Crystal  Space group  System  Method  Remark  Result
orthorhombic ordered ZnS0.75Se0.25  Pmc2_1, no. 26  -  HSE06 hybrid DFT  -  computed maximum bandgap in the neighbourhood of the Fermi energy 2.976 eV; computed E_gap (HOMO-LUMO) 2.976 eV
tetragonal ScHf2Al9  P4/mmm, no. 123  neutral Hf antisite on the Al site (site 3 of 4), calculated in a cell of 24 atoms  MVS  -  mean density of states in a window of roughly ±0.4 eV centred on E_F 0.319 states/eV per atom
cubic Mn4Fe3RuNi4Ga4  P-43m, no. 215  -  DFT-LDA  -  bulk elastic modulus 230 GPa
UAl3  Pm-3m  Sn substituting for Al, 1 in 24  mBEEF  not the ground state; doubtful: it includes the strain energy of another functional's geometry  substitution energy -0.11 eV
cubic ScNi4Ga  F-43m, no. 216  Au substituting for Ni, sublattice concentration 1/16  GGA-PBEsol  -  substitution energy 0.46 eV
orthorhombic Bi2SSe2(001) surface  Pnma, no. 62  d_slab = 11.5 Å  HSE06 hybrid DFT  -  EA 4.10 eV
trigonal KGeVCl6  P312, no. 149  -  PET-OMat-S (machine-learned potential)  -  ΔE_f -1.46 eV per atom
Mg2Sc2Pd  I4/mmm  (110) surface, 9.2 Å film  GGA-PBEsol  doubtful  mean density of states in a window of roughly ±0.2 eV centred on E_F 0.788 states/eV per atom
Ir2AuZn3  P4/mmm  (101) surface, 11.6 Å film  HSE06 hybrid DFT  -  mean density of states in a window of roughly ±0.2 eV centred on E_F 0.304 states/eV per atom
monoclinic ordered Zn0.5Cd0.5InGaSe2Te2  C2, no. 5  -  PET-OMat-S (machine-learned potential)  -  G_H 15.75 GPa; E_VRH 39.65 GPa; max. Γ phonon freq. (computed cell) 228.7 1/cm; CdInGaSe2Te2–ZnInGaSe2Te2 mixing energy (C2 endmembers as reference) 2.780 meV atom⁻¹; Poisson's ratio (Hill) 0.259; longitudinal wave velocity of the polycrystalline aggregate 3.055 km/s
orthorhombic ScZnSn(010) surface  Pnma, no. 62  d_slab = 6.4 Å  r2SCAN+SOC  -  mean density of states in a window of roughly ±0.2 eV centred on E_F 0.611 states/eV per atom
A15 Cr3Rh  -  Ca substituting for Cr, sublattice concentration 1/24  GGA-PBEsol  doubtful  mean density of states in a window of roughly ±0.4 eV centred on E_F 1.387 states/eV per atom; spin polarization near E_F 0.83 %; total spin magnetic moment of the cell 1.817 μB; max. atomic spin moment m_s 1.117 μB
monoclinic Ca2La2Pd2CuAg  Cm, no. 8  -  r2SCAN meta-GGA  -  ΔE_f -0.51 eV per atom
monoclinic ordered Hf0.6Zr0.4S1.8Te0.2  Cm, no. 8  two-dimensional crystal, layer count 2  HSE06+D3  -  energy of cleavage 0.24 J m-2
monoclinic WMoVSe6  Cm, no. 8  two-dimensional crystal, layer count 2  DFT-LDA  -  magnetic moment per atom 0.05 μB per atom
ScNiAl2  Cmcm  (001) surface, 6.6 Å film  GGA-PBEsol  -  mean density of states in a window of roughly ±0.2 eV centred on E_F 0.811 states/eV per atom
monoclinic Mg3Sc2SiO8  Cm, no. 8  neutral Mg vacancy defect (site 2 of 3), 28-atom supercell, referenced to the pure elements  r2SCAN meta-GGA  -  E_f 9.14 eV
tetragonal Ca5Au4In(101) surface  P4/mmm, no. 123  d_slab = 10.5 Å  DFT-LDA  -  work function Φ 3.61 eV
trigonal LaAuAsH(11-20) surface  P3m1, no. 156  d_slab = 13.0 Å  v2-sregTM  -  EA 3.98 eV
orthorhombic VFePt2  Pmmn, no. 59  -  GGA-PBEsol  doubtful  mean density of states in a window of roughly ±0.2 eV centred on E_F 0.606 states/eV per atom; spin polarization near E_F -20.32 %; max. atomic spin moment m_s 2.476 μB
monoclinic ordered Ga0.5Al0.5As0.75Sb0.25  Cm, no. 8  neutral Ga vacancy defect (site 1 of 4), calculated in a cell of 48 atoms  r2SCAN meta-GGA  -  mean radial shift ⟨Δr⟩ of the defect's first neighbours (negative if inward) -0.092 angstrom; maximum displacement of a host atom from its unrelaxed position 0.110 angstrom
Y3PtPd2In3  P-62m  (10-10) surface, 13.1 Å film  HSE12s  -  computed energy gap 0.00 eV
trigonal Sc4C2F3  P-3m1, no. 164  two-dimensional crystal, 1-layer  BEEF-vdW  -  work function Φ 4.38 eV
rhombohedral LaCuO3  R-3c, no. 167  neutral Cu vacancy defect, calculated in a cell of 40 atoms  r2SCAN meta-GGA  -  mean density of states in a window of roughly ±0.4 eV centred on E_F 0.209 states/eV per atom
YRh2Bi2  Pmmn  (010) surface, 9.5 Å film  TM  -  mean density of states in a window of roughly ±0.2 eV centred on E_F 0.579 states/eV per atom
orthorhombic ordered CdSe0.75Te0.25  Amm2, no. 38  neutral interstitial Se, 32-atom supercell, referenced to the pure elements  r2SCAN+D4  doubtful: it includes the strain energy of another functional's geometry  E_f 1.12 eV
cubic TiRh3  Pm-3m, no. 221  Lu substituting for Ti, 12.5% Lu substitution  TM  -  mean density of states in a window of roughly ±0.4 eV centred on E_F 0.898 states/eV per atom
tetragonal ordered Ta0.5Nb0.5W(110) surface  P4/mmm, no. 123  d_slab = 4.5 Å  PET-OMAD-S (machine-learned potential)  -  γ_surf 2.89 J m-2
monoclinic ordered Mg0.125Cd0.375Hg0.5Te  Pm, no. 6  neutral Te vacancy defect (site 6 of 8), 32-atom supercell, referenced to the pure elements  r2SCAN+rVV10  -  E_f 2.20 eV
rhombohedral ordered Mg0.2Cd0.8Se0.4Te0.6(11-20) surface  R3m, no. 160  d_slab = 6.7 Å  DFT-LDA  -  γ_surf 0.46 J m-2
Co3NiCu2  P-6m2  (11-20) surface, 4.9 Å film  EAM (force field)  -  γ_surf 2.02 J m-2
tetragonal YAuBi2  P4/mmm, no. 123  neutral Au antisite on the Y site, 32-atom supercell, referenced to the pure elements  GGA-PBEsol  -  E_f 2.66 eV